| Formula | Case | Theory | Remark | Result |
|---|---|---|---|---|
| GaN | Pd dopant on a Ga site, ground-state configuration in each charge state | HSE06 hybrid DFT | not checked against measurements | relaxation volume (charge +1, Fermi level at the valence band top) 4.7 Å³; relaxation volume (charge +1, Fermi level at the conduction band bottom) 10.8 Å³; slope of the formation energy with tensile biaxial strain in the (001) plane (charge +1, Fermi level at the valence band top) -182 meV/%; slope of the formation energy with tensile strain under uniaxial stress along [100] (charge +1, Fermi level at the valence band top) -62 meV/% |
| low-density SiO$_{2}$ glass | one H2 molecule, at one supercell's bottleneck, with a closest H–O contact of 2.95 Å and its centre 3.24 Å from the nearest atom of the empty host | transition-state theory on r²SCAN+rVV10 | not checked against measurements; the glass is a bond-switching model; may be far too high, as there is hardly a barrier; the top is approximate, as no saddle converged; uncertain by an order of magnitude or more; a real film may be far more permeable | log10 of the permeability in mol/(m s Pa) (that cell's, dilute gas, 25 °C) -11.0; log10 of the permeability in mol/(m s Pa) (that cell's, dilute gas, 200 °C) -11.0; log10 of the permeability in mol/(m s Pa) (that cell's, dilute gas, 400 °C) -11.0; log10 of the permeability in mol/(m s Pa) (that cell's, dilute gas, 900 °C) -10.8 |
| 4H-CSi | complex of a Cl dopant on a C site and a Si monovacancy, 4H polytype, charge +1, spin 1, on the hexagonal site of Si and the quasi-cubic site of C, about Cs symmetry, nucleus: Si with 4 C at 1.83 to 1.91 Å, 1.83 Å from the atom with the most spin, mean of 2 alike | r²SCAN on HSE06 geometries | - | net spin on the atom (in its Voronoi cell) -0.001 electrons |
| gaseous Se(OH)(OMe) | name: hydroxo(methoxo)selenium | ωB97M-V//ωB97X-D3(BJ) | - | Se 4p share of the extra electron's orbital in the relaxed anion 65 %; O 2p share of the extra electron's orbital in the relaxed anion 30 %; root-mean-square radius of the extra electron's orbital in the relaxed anion 1.7 Å |
| CH$_{3}$CHCH$_{2}$ adsorbed on the Si-terminated NbSi$_{2}$(10$\bar{1}$2) surface | - | optB88-vdW//rev-vdW-DF2 | the same calculation in rev-vdW-DF2 missed its lab check on binding energies | harmonic free energy of adsorption at 10 Pa (200 °C) 0.30 eV; harmonic free energy of adsorption at 10 Pa (300 °C) 0.58 eV; harmonic free energy of adsorption at 10 Pa (400 °C) 0.85 eV |
| reaction Co(SiCl$_{3}$)(CO)$_{2}$(g) + e⁻ → Co(CO)$_{2}$⁺(g) + SiCl$_{3}$⁻(g) + e⁻ | - | PBE0-D3(BJ)//ωB97X-D3(BJ) | not checked against measurements; a ground state's spin is unsure | thermochemical threshold energy at 0 K 6.22 eV |
| gaseous SiH(OMe) | name: hydrido(methoxo)silicon | binary-encounter-Bethe (BEB) theory on Hartree-Fock orbitals with an ωB97M-V threshold | not checked against measurements | total electron-impact ionization cross section at 70 eV 7.98 Å²; total electron-impact ionization cross section at 100 eV 7.68 Å²; total electron-impact ionization cross section at 200 eV 6.03 Å²; total electron-impact ionization cross section at 500 eV 3.51 Å²; total electron-impact ionization cross section at 1000 eV 2.12 Å² |
| gaseous Ru(EtCp)Me(CO) | name: carbonyl(ethylcyclopentadienyl)(methyl)ruthenium | ωB97X-D3(BJ) | - | zero-point energy 5.071 eV |
| bare Ru(0001) | RuO4 adsorbed on a full inhibitor layer of HCOOH (bound by HCOOH → CHO2* + ½ H2; 7.6 per nm²), 1.57 nm² cell | transition-state theory on rev-vdW-DF2//r²SCAN+rVV10 | not checked against measurements; with estimated vibrations | Arrhenius activation energy of molecular desorption (250 °C) 1.04 eV; log10 of the rate constant of molecular desorption in s⁻¹ (150 °C) 4.8; log10 of the rate constant of molecular desorption in s⁻¹ (250 °C) 7.2; log10 of the rate constant of molecular desorption in s⁻¹ (350 °C) 8.8 |
| interstitially incorporated Ru in amorphous Zr$_{2}$Al$_{2}$O$_{7}$ | Fermi level at the middle of the band gap | PBEsol on r²SCAN geometries | not checked against measurements; a learned potential made the glass | most stable charge state 2 e |
| amorphous indium zinc oxide (1:2 In:Zn) with one O replaced by N | charge -1, as a nitride ion, with N bonded to Zn at 1.93 Å, Zn at 1.96 Å, In at 2.06 Å, In at 2.10 Å | r2SCAN meta-GGA | a learned potential made the glass; in a larger cell the conduction band may take its electrons | highest harmonic wavenumber of the defect's atoms, with the host held 698 cm-1; Bader charge of that N -1.52 e |
| Al substituting for Ni at the metastable form of the coincidence interface of NiAl(110) with N-terminated wurtzite AlN(000-1) | 1 antisite/0.93 nm², 8:11 surface-cell match, twist angle 12.4°, strain in AlN of 3.7% and -2.7% | RPBE | not checked against measurements; an idealized interface, with no sites tried inside the AlN; the clean interface may be only metastable | segregation energy from a substitutional site in bulk NiAl (negative if bound) (most stable site) -2.38 eV |